Within r²SCAN+rVV10, the band of the antisymmetric C-H stretch of CH2 bonded to C and N (the lower in wavenumber of 2 such; one mode per cell) at the reacting site after the step O-H* + Hf(NEtMe)4 → O-Hf(NEtMe)3* + HNEtMe on Si(100)-(2×1), with one OH and one H on each dimer, and every OH on the same side of the row (1.2 nm² cell) (remark: not checked against measurements; the product may have lower forms) is found to have an IR band intensity per simulation cell (electric field along the surface normal) of 7.7 km/mol. The band of the Ga-O stretch of OH bonded to Ga (the higher in wavenumber of 2 such; one mode per cell) at the reacting site after the step O-ZrCl3* + H2O → O-ZrCl2(OH)* + HCl (earlier: ZrCl4 binds at O-H and loses Cl as HCl) on amorphous InGaZnO4 with a surface OH density of 6.9 nm⁻² (slab model with a cell area of 1.2 nm²) was studied in DFT-PBEsol (remark: not checked against measurements; one small patch, and a learned potential made the glass; other bonds also changed, which the equation doesn't show; the product may have lower forms), where its IR band intensity per simulation cell (electric field along the surface normal) equals 2.6 km/mol. Within r²SCAN+rVV10, the band of the symmetric C-H stretch of CH2 bonded to C and N (the lower in wavenumber of 2 such; one mode per cell) at the reacting site after the step Hf(NEtMe)4 → Hf(NEtMe)3* + NEtMe* on bare p(2x2) Ge(100) slab with buckled Ge–Ge dimers (slab model with a cell area of 1.3 nm²) (remark: not checked against measurements; the product may have lower forms) is found to have an IR band intensity per simulation cell (electric field along the surface normal) of 19 km/mol. Within rev-vdW-DF2, the band of the symmetric Hf-O stretch of O bonded to two Al and Hf (mixed with the Al-O stretch of O bonded to two Al and Hf; skeletal bend at Al bonded to six O; one mode per cell) at the reacting site after the step O-H* + O-Hf(OH)3* → (O)2Hf(OH)2* + H2O (earlier: HfCl4 binds at O-H and loses Cl as HCl, then H2O replaces the grafted group's Cl with OH, releasing HCl (three times)) on hydroxylated α-Al2O3(0001), with 15.3 bridging OH per nm² (1.4 nm² cell) (remark: not checked against measurements; the product may have lower forms) is found to have an IR band intensity per simulation cell (electric field along the surface normal) of 69 km/mol. The band of the antisymmetric deformation of CH3 bonded to O (4 modes per cell) at the reacting site after the step O-Hf(OMe)3* + H2O → O-Hf(OH)(OMe)2* + MeOH (earlier: Hf(OMe)4 monomer binds at O-H and loses OMe as MeOH) on α-cristobalite SiO2(101) with 4.9 single silanols per nm² (1.6 nm² cell) was studied in DFT-PBEsol (remark: not checked against measurements; the product may have lower forms), where its IR band intensity per simulation cell (electric field along the surface normal) equals 4.9 km/mol. Within r²SCAN+rVV10, the band of the Hf-Cl stretch of Cl bonded to Hf (one mode per cell) at the reacting site after the step O-H* + O-HfCl3* → (O)2HfCl2* + HCl (earlier: HfCl4 binds at O-H and loses Cl as HCl) on hydroxylated hexagonal La2O3(0001), with 10.0 OH per nm² (1.2 nm² cell) (remark: not checked against measurements; one of several forms of this termination; the product may have lower forms; less sure, as it couples to atoms that were held) is found to have an IR band intensity per simulation cell (electric field along the surface normal) of 45 km/mol. Within rev-vdW-DF2, the band of the skeletal bend at N bonded to two C and two Ir (mixed with the rock of CH3 bonded to N; the highest in wavenumber of 3 such; one mode per cell) at the reacting site after the step Ti(NMe2)4 → Ti(NMe2)3* + NMe2* on bare Ir(111) (1.0 nm² cell) (remark: not checked against measurements; the product may have lower forms) is found to have an IR band intensity per simulation cell (electric field along the surface normal) of 0.8 km/mol. The band of the antisymmetric Si-N stretch of NH bonded to two Si (one mode per cell) at the reacting site before the step N-H* + HfCl4 → N-HfCl3* + HCl on β-Si3N4(0001) functionalized with NH2 at 6.0/nm² and NH at 6.0/nm² (slab model with a cell area of 1.5 nm²) was studied in rev-vdW-DF2 (remark: not checked against measurements; less sure, as it couples to atoms that were held), where its IR band intensity per simulation cell (electric field along the surface normal) equals 2.4 km/mol. Within r²SCAN+rVV10, the band of the bend of CH bonded to two C and Co (mixed with the C-C stretch of CH bonded to two C and Co; the 3rd highest in wavenumber of 6 such; 2 modes per cell) at the reacting site after the step CoCp(CO)2 → Co(C5H5)(CO)* + CO* on bare rhodium (111) substrate (slab model with a cell area of 1.0 nm²) (remark: not checked against measurements; the product may have lower forms) is found to have an IR band intensity per simulation cell (electric field along the surface normal) of 0.8 km/mol. The band of the antisymmetric Cu-O stretch of O bonded to three Cu (2 modes per cell) at the reacting site after the step RuO4 → RuO3* + O* on bare Cu(111) (0.9 nm² cell) was studied in rev-vdW-DF2 (remark: not checked against measurements; the product may have lower forms), where its IR band intensity per simulation cell (electric field along the surface normal) equals 0.0 km/mol. Within rev-vdW-DF2, the band of the torsion of OH bonded to Hf (one mode per cell) at the reacting site before the step O-H* + Ru(EtCp)(dmpd) → O-Ru(EtCp)* + Hdmpd (dmpd = 2,4-dimethylpentadienyl) on hydroxylated monoclinic HfO2(-111), with 2.3 terminal OH and 2.3 bridging OH per nm² (1.3 nm² cell) (remark: not checked against measurements) is found to have an IR band intensity per simulation cell (electric field along the surface normal) of 15 km/mol. The band of the bend of NH bonded to three Ga (the higher in wavenumber of 2 such; one mode per cell) at the reacting site before the step N-H* + SiMe3(NMe2) → N-SiMe3* + HNMe2 on (10-10) surface of GaN with one NH2 group bonded to each outermost gallium and one hydrogen atom to each outermost nitrogen (slab model with a cell area of 1.0 nm²) was studied in DFT-PBEsol (remark: not checked against measurements; rough, from few k-points), where its sum of the two in-plane components of the infrared intensity per cell equals 70 km/mol. The band of the antisymmetric C-H stretch of CH3 bonded to N (2 modes per cell) at the reacting site before the step SiMe3* → SiMe2* + Me* (earlier: SiMe3(NMe2) dissociates at its bond to NMe2) on bare ruthenium (0001) substrate (slab model with a cell area of 1.0 nm²) was studied in rev-vdW-DF2 (remark: not checked against measurements), where its IR band intensity per simulation cell (electric field along the surface normal) equals 0.0 km/mol. Within DFT-PBEsol, the band of the skeletal bend at N bonded to two C and two Mo (mixed with the rock of CH3 bonded to N; the higher in wavenumber of 2 such; one mode per cell) at the reacting site after the step SiMe3(NMe2) → SiMe3* + NMe2* on bare molybdenum (110) substrate (slab model with a cell area of 1.1 nm²) (remark: not checked against measurements; the product may have lower forms) is found to have an IR band intensity per simulation cell (electric field along the surface normal) of 0.0 km/mol. The band of the symmetric Hf-N stretch of NH2 bonded to Hf (one mode per cell) at the reacting site before the step N-H* + N-Hf(NH2)3* → (N)2Hf(NH2)2* + NH3 (earlier: HfCl4 binds at N-H and loses Cl as HCl, then NH3 replaces the grafted group's Cl with NH2, releasing HCl (three times)) on (10-10) surface of AlN with one NH2 group bonded to each outermost aluminum and one hydrogen atom to each outermost nitrogen (slab model with a cell area of 0.9 nm²) was studied in DFT-PBEsol (remark: not checked against measurements; another conformer than in r2SCAN+rVV10), where its IR band intensity per simulation cell (electric field along the surface normal) equals 53 km/mol. The band of the antisymmetric N-C stretch of CH3 bonded to N (one mode per cell) at the reacting site after the step SiMe3(NMe2) → SiMe3* + NMe2* on bare MgO(100) (1.4 nm² cell) was studied in r²SCAN+rVV10 (remark: not checked against measurements; the product may have lower forms), where its IR band intensity per simulation cell (electric field along the surface normal) equals 0.0 km/mol.